DFT results

When YCuZnP2 (P3m1) is calculated with r²SCAN, the per-atom electron population of the occupied Y(4d) states is 2.1, the per-atom electron population of the occupied Cu(3d) states is 9.7, the VBM-referenced center of mass of the occupied Cu 3d partial DOS is -3.36 eV, the per-atom electron population of the occupied Zn(3d) states is 10, the VBM-referenced center of mass of the occupied Zn 3d partial DOS is -8.17 eV and the per-atom electron population of the occupied P(3p) states is 4.3.

When CdFe3(CO3)4 (P1) is calculated with r2SCAN+U, the per-atom electron population of the occupied O(2p) states is 4.9 and the VBM-referenced center of mass of the occupied O 2p partial DOS is -5.03 eV.

We ran r²SCAN on Y2HfIr4Ga3 (P-4m2) and found that its per-atom electron population of the occupied Ga(4s) states is 1.1, its band center ε_4s − E_F of occupied Ga states is -7.30 eV, its per-atom electron population of the occupied Ga(4p) states is 2.3 and its band center ε_4p − E_F of occupied Ga states is -3.36 eV.

We ran r²SCAN on Ca5Ga2Sn (I4/mcm) and found that its per-atom electron population of the occupied Ga(4s) states is 1.5, its band center ε_4s − E_F of occupied Ga states is -5.90 eV, its per-atom electron population of the occupied Ga(4p) states is 3.3, its band center ε_4p − E_F of occupied Ga states is -1.30 eV, its per-atom electron population of the occupied Sn(5s) states is 1.7 and its band center ε_5s − E_F of occupied Sn states is -6.99 eV.

When SrCaPd2Al4 (Amm2) is calculated with r²SCAN, the per-atom electron population of the occupied Pd(4d) states is 9.4, the band center ε_4d − E_F of occupied Pd states is -3.94 eV, the per-atom electron population of the occupied Al(3p) states is 2.5 and the band center ε_3p − E_F of occupied Al states is -2.63 eV.

We ran r²SCAN on Sm2O2(CN2) (P-3m1) and found that its per-atom electron population of the occupied N(2p) states is 3.9 and its VBM-referenced center of mass of the occupied N 2p partial DOS is -2.82 eV.

We ran r2SCAN+U on SrBiMnFeO6 (R3) and found that its per-atom electron population of the occupied Bi(6s) states is 1.8, its VBM-referenced center of mass of the occupied Bi 6s partial DOS is -8.51 eV, its per-atom electron population of the occupied Bi(6p) states is 1.3, its VBM-referenced center of mass of the occupied Bi 6p partial DOS is -3.63 eV, its per-atom electron population of the occupied Mn(3d) states is 4.8 and its VBM-referenced center of mass of the occupied Mn 3d partial DOS is -4.02 eV.

When SrB2S4 (I4/m) is calculated with r²SCAN, the per-atom electron population of the occupied B(2p) states is 2.3, the per-atom electron population of the occupied S(3p) states is 4.6 and the VBM-referenced center of mass of the occupied S 3p partial DOS is -2.59 eV.